Task: estimate the r²SCAN result for LiSiBO4 (space group Pc).
Answer: bulk elastic modulus 99 GPa

Task: estimate the r²SCAN result for B26P3 (space group P-1).
Answer: bulk elastic modulus 208 GPa

Task: estimate the r2SCAN+rVV10 result for Cs3YBi2Se6 (space group C2/m).
Answer: bulk elastic modulus 38 GPa

Task: estimate the r²SCAN result for In4Hf3O12 (space group R3).
Answer: bulk elastic modulus 198 GPa

Task: estimate the r²SCAN result for Mg5SeS4 (space group I4/mmm).
Answer: bulk elastic modulus 76 GPa

Q: What does r²SCAN give for Ga8BiAs6N (space group F-43m)?
A: The bulk elastic modulus is 69 GPa.

Task: estimate the r2SCAN+U result for CuMg3Ni2O6 (space group Cm).
Answer: bulk elastic modulus 179 GPa

Q: What does r²SCAN give for Na2SnTeO6 (space group P21/c)?
A: The bulk elastic modulus is 142 GPa.

Q: What does r²SCAN give for Ti5Co2Pd13 (space group P4/mmm)?
A: The bulk elastic modulus is 192 GPa.

Q: What does r²SCAN give for Y4Fe3CoB4 (space group Pmm2)?
A: The bulk elastic modulus is 107 GPa.

Task: estimate the r2SCAN+U+rVV10 result for CuFe5O8 (space group F-43m).
Answer: bulk elastic modulus 184 GPa

Task: estimate the r²SCAN result for KGd4H3Br8 (space group P21/m).
Answer: bulk elastic modulus 20 GPa

Task: estimate the PBEsol result for Nb2FeC (space group R-3m).
Answer: bulk elastic modulus 191 GPa

Q: What does r2SCAN+rVV10 give for GaGeSb (space group Pmma)?
A: The bulk elastic modulus is 56 GPa.

Q: What does r²SCAN give for Mg3Fe2H14 (space group P-4)?
A: The bulk elastic modulus is 54 GPa.

Task: estimate the r²SCAN result for MnCo3 (space group P4/mmm).
Answer: bulk elastic modulus 183 GPa